Crystal & System & Theory & Remark & Activation energy for reaction out of the adsorbed state from the Arrhenius equation at 250 °C [eV] & log10 of the forward rate constant from the adsorbed state (s⁻¹) at 250 °C & log10 of the reverse rate constant in s⁻¹ at 250 °C & log10 of the forward turnover frequency in s⁻¹ at 250 °C, neglecting the reverse reaction \\
\hline
OH-terminated amorphous HfO2 (6.7 OH nm⁻²) & reaction Hf(NMe2)4 → HfC8H24N4(H)* (in which the surface's O-H bond parts, with what it took from the surface in brackets; Hf(NMe2)4 = tetrakis(dimethylamido)hafnium) at a full inhibitor layer of benzoic acid (bound by PhCOOH + OH* → C7H5O2* + H2O; 5.0 per nm²), less one molecule per cell,, 1.19 nm² cell, gas at 10 Pa & transition-state theory on optB88-vdW//r2SCAN+rVV10 & not checked against measurements; from a constrained structure, not a true saddle; one patch of a glass that a learned potential made; with estimated vibrations & 1.56 & -5.1 & 6.0 & -11.7 \\